Calculations on orthorhombic HfTi3N in No. 31 with DFT (r2SCAN) (remark: metallic, and in good metals electrons carry most of the heat) yield a bulk over shear modulus of 2.31, a longitudinal sound speed of 5.61 km/s, a transverse sound speed of 2.94 km/s, a mean sound speed of 3.29 km/s, a Debye temperature of 392 K and a minimum lattice thermal conductivity of 1.0 W/(m K).
With DFT (r2SCAN), we obtain for tetragonal Ca2Rh5AlSi2 in No. 127 (remark: metallic, and in good metals electrons carry most of the heat) a bulk over shear modulus of 2.29, a longitudinal sound speed of 5.70 km/s, a transverse sound speed of 2.99 km/s, a mean sound speed of 3.35 km/s, a Debye temperature of 398 K and a minimum lattice thermal conductivity of 1.0 W/(m K).
Calculations on monoclinic Y3RhSi3 in No. 12 with DFT (r2SCAN) (remark: metallic, and in good metals electrons carry most of the heat) yield a bulk over shear modulus of 1.48, a longitudinal sound speed of 6.10 km/s, a transverse sound speed of 3.64 km/s, a mean sound speed of 4.02 km/s, a Debye temperature of 440 K and a minimum lattice thermal conductivity of 1.0 W/(m K).
Calculations on Mg2IrPt in P4/mmm with DFT (r2SCAN) (remark: metallic, and in good metals electrons carry most of the heat) yield a bulk over shear modulus of 2.24, a longitudinal sound speed of 4.41 km/s, a transverse sound speed of 2.33 km/s, a mean sound speed of 2.61 km/s, a Debye temperature of 314 K and a minimum lattice thermal conductivity of 0.83 W/(m K).
With r2SCAN+rVV10, we obtain for monoclinic PtSnS4 in No. 10 a bulk over shear modulus of 1.55, a longitudinal sound speed of 3.69 km/s, a transverse sound speed of 2.17 km/s, a mean sound speed of 2.41 km/s, a Debye temperature of 260 K and a minimum lattice thermal conductivity of 0.59 W/(m K).
With DFT (r2SCAN), we obtain for rhombohedral La6CoRhIr2 in No. 146 (remark: metallic, and in good metals electrons carry most of the heat) a bulk over shear modulus of 3.01, a longitudinal sound speed of 3.11 km/s, a transverse sound speed of 1.49 km/s, a mean sound speed of 1.68 km/s, a Debye temperature of 162 K and a minimum lattice thermal conductivity of 0.36 W/(m K).
With DFT (r2SCAN), we obtain for Mn4Al3 in C2/m (remark: metallic, and in good metals electrons carry most of the heat) a bulk over shear modulus of 1.32, a longitudinal sound speed of 5.52 km/s, a transverse sound speed of 3.39 km/s, a mean sound speed of 3.74 km/s, a Debye temperature of 457 K and a minimum lattice thermal conductivity of 1.2 W/(m K).
With DFT (r2SCAN), we obtain for LaCo3CuC in P6/mmm (remark: metallic, and in good metals electrons carry most of the heat) a bulk over shear modulus of 2.01, a longitudinal sound speed of 5.44 km/s, a transverse sound speed of 2.97 km/s, a mean sound speed of 3.32 km/s, a Debye temperature of 424 K and a minimum lattice thermal conductivity of 1.2 W/(m K).
With DFT (r2SCAN), we obtain for tetragonal PdCu4Zn4 in No. 139 (remark: metallic, and in good metals electrons carry most of the heat) a bulk over shear modulus of 3.40, a longitudinal sound speed of 4.66 km/s, a transverse sound speed of 2.14 km/s, a mean sound speed of 2.42 km/s, a Debye temperature of 308 K and a minimum lattice thermal conductivity of 0.91 W/(m K).
Calculations on hexagonal SrNi3Zn2 in No. 191 with DFT (r2SCAN) (remark: metallic, and in good metals electrons carry most of the heat) yield a bulk over shear modulus of 1.96, a longitudinal sound speed of 4.98 km/s, a transverse sound speed of 2.74 km/s, a mean sound speed of 3.06 km/s, a Debye temperature of 366 K and a minimum lattice thermal conductivity of 0.94 W/(m K).
Calculations on tetragonal MnAl2Te4 in No. 121 with r2SCAN+rVV10 yield a bulk over shear modulus of 1.98, a longitudinal sound speed of 3.51 km/s, a transverse sound speed of 1.93 km/s, a mean sound speed of 2.15 km/s, a Debye temperature of 203 K and a minimum lattice thermal conductivity of 0.41 W/(m K).
Calculations on ZrCoRu2B in P4/mmm with DFT (r2SCAN) (remark: metallic, and in good metals electrons carry most of the heat) yield a bulk over shear modulus of 1.78, a longitudinal sound speed of 6.54 km/s, a transverse sound speed of 3.71 km/s, a mean sound speed of 4.12 km/s, a Debye temperature of 520 K and a minimum lattice thermal conductivity of 1.4 W/(m K).